Simulation summary

clean (0001) surface of ruthenium, reaction C2F3O2* → CF3* + CO2 at a full inhibitor layer of CF3COOH (bound by CF3COOH → C2O2F3* + ½ H2; 6.3 per nm²), slab cell with a surface area of 1.57 nm²
functional: transition-state theory on optB88-vdW//r2SCAN+rVV10
remark: r2SCAN+rVV10 missed its lab check on layers' densities and losses; faster ways of decomposing weren't searched; other bonds change too; the loss may only thin the layer; with estimated vibrations
log10(r_net / s⁻¹) per site at 150 °C, competing reactions neglected: -11.5
log10(r_net / s⁻¹) per site at 250 °C, competing reactions neglected: -6.8
log10(r_net / s⁻¹) per site at 350 °C, competing reactions neglected: -3.6
log10(r_net / s⁻¹) per site at 450 °C, competing reactions neglected: -1.3

Al-terminated θ-CuAl2(001) surface with one Al atom at 4.7 Å depth replaced by Ni
functional: rev-vdW-DF2
remark: this method missed its lab check on pure metals
substitution energy relative to bulk Al and ferromagnetic bulk Ni: -0.03 eV

amorphous SiO2 film surface with an areal OH density of 4.1/nm², bis(ethylcyclopentadienyl)ruthenium adsorbed on a full inhibitor layer of trimethoxy(propyl)silane (bound by Si(nPr)(OMe)3 + H* → SiC5H13O2* + CH4O; 2.8 per nm²), less one molecule per cell,, slab cell with a surface area of 1.45 nm²
functional: HSE06-D3(BJ)//r2SCAN+rVV10
remark: not checked against measurements; one patch of a glass that a learned potential made; the slab has a lower form
E_ads of the molecule (negative = bound): -0.84 eV

gas-phase fragmentation of the NbO2F⁻ anion to NbOF⁻ and atomic oxygen
functional: ωB97M-V//ωB97X-D3(BJ)
remark: not checked against measurements; a ground state's spin is unsure
dissociation energy (T = 0 K): 7.56 eV